compound, symmetry, system, functional, cohesive stress at a rigid separation of 0.25 Å [GPa], cohesive stress at a rigid separation of 0.45 Å [GPa], cohesive stress at a rigid separation of 0.56 Å [GPa], cohesive stress at a rigid separation of 0.65 Å [GPa], cohesive stress at a rigid separation of 0.9 Å [GPa], cohesive stress at a rigid separation of 1.4 Å [GPa]
elemental ruthenium (Ru), "P6₃/mmc, No. 194", "cleavage along a (0001) plane doped with Al at Ru sites, 15.79 Al atoms/nm² (1 per primitive in-plane cell), charge-neutral supercell, cleaved between atomic layers 2.13 Å apart", r2SCAN, 29.4, 37.6, 38.5, 37.9, 32.7, 18.1